Calculations on LaAlSeS [No. 6] with DFT-PBEsol (remark: doubtful) yield a hole mass (harmonic mean over directions) of 0.849 m_e.
Calculations on LaRuCoAs2 [I-4m2] with DFT-PBEsol yield a calculated band gap of 0.00 eV.
Calculations on Ag₃Si [No. 65] with MACE-MPA-0 (machine-learned potential) yield a volume of 17.2 Å³ per atom.
With DFT (r2SCAN), we obtain for CaIr2SiGe [I4mm] a density of states within about 0.2 eV of the Fermi level of 0.253 states/eV per atom, a Drude plasma energy (mean over directions) of 4.394 eV, a Drude plasma energy (in the basal plane) of 4.018 eV, a Drude plasma energy (along c) of 5.065 eV, a resistivity times mean free path, ρλ (mean over directions) of 18.54 10⁻¹⁶ Ω m² and a resistivity times mean free path, ρλ (in the basal plane) of 21.34 10⁻¹⁶ Ω m².
With DFT-PBEsol, we obtain for MgHg₂S₃ [No. 9] (remark: doubtful) a mean electronic relative permittivity of 7.721 and a long-wavelength refractive index (mean over directions) of 2.779.
Calculations on Cu₂MnSiSe₂Te₂ [No. 42] with evGW@r²SCAN yield a calculated band gap of 1.19 eV.
With DFT-PBEsol, we obtain for B3 AlP ((111)-plane biaxial strain: -1.5%) a volume of 20.0 Å³ per atom.
With r²SCAN+SOC, we obtain for theta-TaN (+1.5% biaxial strain parallel to (101̄0), zero out-of-plane strain) a density of states within about 0.2 eV of the Fermi level of 0.025 states/eV per atom, an energy relative to the unstrained cell of 13.34 meV/atom and a mean in-plane stress, positive in tension of 12.81 GPa.
Calculations on Cd₃HgO₄ [No. 221] with DFT (LDA) yield a volume of 12.9 Å³ per atom.
With DFT-PBEsol, we obtain for CaAg₂In [No. 225] a volume of 20.8 Å³ per atom.
With DFT-PBEsol, we obtain for AuGaS₂ [No. 166] a bulk modulus of 80 GPa.
With DFT-PBEsol, we obtain for MgSc₃Pt₂ [No. 123] a volume of 18.8 Å³ per atom.
Calculations on CsK₂Rb₂F₅ [No. 12] (-1% uniaxial deformation along [001]) with DFT (r2SCAN) yield a static dielectric constant of 6.7.
With r²SCAN+D3(BJ)-ATM, we obtain for Zn₂ScIn₃O₈ [No. 166] a calculated band gap of 2.44 eV.
Calculations on WMoRu₅Rh [No. 38] with hybrid DFT (HSE06) (remark: doubtful: it includes the strain energy of another functional's geometry) yield a formation energy of -0.15 eV per atom.
Calculations on AsScSeTe₂ [No. 166] with r²SCAN+rVV10 yield a formation energy of -0.79 eV per atom.